DFT results

Compound; Case; Functional; Remark; Electric quadrupole coupling constant C_Q of the O-17 nucleus [MHz]; Asymmetry parameter η of the electric field gradient tensor
a-InGaZnO4 at a low density of 5.24 g/cm³; "O atom (neighbours In at 2.12 Å (which has 4 O), In at 2.15 Å (5 O), Zn at 2.15 Å (4 O); 2.22 Å from the defect) at an O vacancy (charge +2; the missing O was bonded to 1 In, 1 Ga and 1 Zn; nearest metals In at 1.8 Å, Zn at 2.1 Å, Ga at 2.5 Å, Zn at 2.8 Å and Zn at 3.1 Å)"; HSE06 on r2SCAN geometries; "such values missed their lab check; a learned potential made the glass; includes a lasting rearrangement of the glass; the sign means little, as η is near 1"; -4.96; 0.91